According to PBE0-D3(BJ), gaseous Al(NH2)2(NMe2) has a closest Al-N separation between the central atom and its ligands of 1.771 angstrom, a max. Al-N bond length (central atom to ligand) of 1.775 angstrom, an intrinsic atomic orbital charge on the central Al of 1.27 e and a Bader charge of the central Al atom of 2.45 e. At the r²SCAN level, an ordered alloy with Ga substituting for 1 of 2 Al atoms in aluminium nitride (AlN) (space group P6₃mc) (wurtzite-derived AlGaN₂ cell in P3m1, no net charge, (0001) planes fully occupied by gallium, shear loading along [-12-10] on (10-10), relaxed so that only the applied shear stress remains) shows a shortest interatomic distance d(Al–N) at the highest stress for pairs that were neighbours before straining of 1.88 angstrom, a longest Al-N distance at maximum stress among pairs that are neighbours in the undeformed lattice of 1.96 angstrom, a shortest interatomic distance d(Ga–N) at the highest stress for pairs that were neighbours before straining of 1.91 angstrom and a longest Ga-N distance at maximum stress among pairs that are neighbours in the undeformed lattice of 1.98 angstrom. At the ωB97X-D3(BJ) level, gaseous Al(NEtMe)3⁺ (doublet, cation of: tris(ethylmethylamido)aluminium) shows a center-to-ligand d_min(Al–N) of 1.746 angstrom, a longest centre–ligand distance r_max(Al–N) of 1.935 angstrom, a smallest N–Al–N bond angle of 110 ° and a largest ∠N–Al–N of 133 °.